Crystal  Space group  Case  Theory  Remark  Result
Mg2Hg2ZnTe5  Cm  (010) surface, 6.8 Å film  WC  -  E_vac − E_CBM 3.75 eV
Ca2FeO3Cl  P4/nmm  sheet, 2 layers  optB88-vdW  -  total magnetic moment per atom 0.60 μB per atom
orthorhombic ordered Cs₀.₂₅Na₀.₂₅K₀.₅Cl  Amm2, No. 38  -  GGA-PBEsol  -  atomic volume 31.7 Å3/atom
monoclinic In₃Ga₄P₅As₂  Cm, No. 8  neutral vacant phosphorus site (Va_P) (site 3 of 5), 28-atom cell, μi = μi(pure element)  r²SCAN  -  formation energy 2.95 eV
monoclinic Sn₂GeSe₆  C2/m, No. 12  free-standing 2D crystal, layer number N = 1  r²SCAN+D3(BJ)  -  computed band gap Eg 0.67 eV
tetragonal Fe-Pt-Pd compound Fe₂PtPd(110) slab  P4/mmm, No. 123  5.8 Å thick film  GGA-PBE  -  vacuum work function 4.77 eV
BiSb3S2Te4  Cm  (010) surface, 4.2 Å film  HSE03  -  computed minimum direct energy gap 1.554 eV
AlInGa2As4  Pm  -  PBE0  doubtful: it includes the strain energy of another functional's geometry  energy of mixing ΔE_mix (reference states: InGaAs₂ and AlGaAs₂, both in space group R3m) 3.835 meV/atom